First-principles data

With B3LYP-D4/C-PCM with no outer waters, we obtain for [RuF5(OH)]3- (solvent: water) (octahedral, doublet) a length of the shortest Ru–F bond of 2.023 Å, a length of the longest ruthenium–fluorine bond of 2.086 Å and a Ru–OH bond length of 1.991 Å.
With B3LYP-D4/C-PCM with no outer waters, we obtain for [RuF2(OH)4]²⁻(aq) (octahedral, triplet) a length of the shortest Ru–F bond of 1.982 Å, a length of the longest ruthenium–fluorine bond of 2.032 Å, a d_min(Ru–OH) of 1.947 Å and a maximum Ru–O bond length to a hydroxide ligand of 1.995 Å.
With B3LYP-D4/C-PCM with no outer waters, we obtain for aqueous [RuF5(H2O)]⁻ (octahedral, triplet) a length of the shortest Ru–F bond of 1.891 Å, a length of the longest ruthenium–fluorine bond of 1.953 Å and a d(Ru–OH2) of 2.074 Å.